α-Li₂O, (001)-plane biaxial strain: -3%; PET-OMAD-S (machine-learned potential); strain energy per atom 10.48 meV atom⁻¹; average in-plane stress (σ_xx + σ_yy)/2 (tensile > 0) -7.446 GPa
AlB2-type YB₂, (0001)-plane biaxial strain: -3.6%; MACE-MPA-0 (machine-learned potential); strain energy per atom 39.29 meV atom⁻¹; average in-plane stress (σ_xx + σ_yy)/2 (tensile > 0) -15.11 GPa